Simulation summary

uncovered Ru(0001) compared with a SiOCH surrogate, methylated amorphous SiO2 carrying 2.8 Si-bound CH3 and 1.4 OH per nm², initial uptake of bis(acetylacetonato)dicarbonylruthenium after the inhibitor (dimethylamino)trimethylsilane (100 Pa; a layer with a one-molecule gap in each cell wherever it stays, which leaves SiOCH with none), precursor pressure at the surface 10 Pa | transition-state theory on rev-vdW-DF2//r2SCAN+rVV10 (no better than guessing on published processes) (remark: this method missed its lab check on sticking probabilities; first steps on ideal surfaces, not a film's selectivity; one patch of a glass that a learned potential made; the slab may have a lower form; this approach missed its lab check on selectivity; uptake on Ru(0001) may be too high) | log10 uptake rate on Ru(0001) minus log10 uptake rate on SiOCH at 150 °C: 12.4 | log10 uptake rate on Ru(0001) minus log10 uptake rate on SiOCH at 250 °C: 11.4 | log10 uptake rate on Ru(0001) minus log10 uptake rate on SiOCH at 350 °C: 10.7